When Ce on Ti's site in rhombohedral BaTiO3 [R3m] is calculated with r2SCAN (remark: this charge state isn't settled), the distance from the Ce atom to its nearest neighbour, O (charge +1) is 2.16 Å and the displacement of the Ce atom from the lattice site (charge +1) is 0.15 Å.
We ran r2SCAN on a Ce_Si center in zircon-type ZrSiO4 and found that its distance from the Ce atom to its nearest neighbour, O (charge +2) is 2.00 Å, its displacement of the Ce atom from the lattice site (charge +2) is 0.64 Å, its distance from the Ce atom to its nearest neighbour, O (charge +1) is 1.92 Å, its displacement of the Ce atom from the lattice site (charge +1) is 0.67 Å, its distance from the Ce atom to its nearest neighbour, O (charge 0) is 1.98 Å and its displacement of the Ce atom from the lattice site (charge 0) is 0.73 Å.
We ran r2SCAN on a Ce_Al center in MgAl2O4 spinel and found that its distance from the Ce atom to its nearest neighbour, O (charge +1) is 2.19 Å, its displacement of the Ce atom from the lattice site (charge +1) is 0.00 Å, its distance from the Ce atom to its nearest neighbour, O (charge 0) is 2.27 Å, its displacement of the Ce atom from the lattice site (charge 0) is 0.01 Å, its distance from the Ce atom to its nearest neighbour, O (charge -1) is 2.30 Å and its displacement of the Ce atom from the lattice site (charge -1) is 0.04 Å.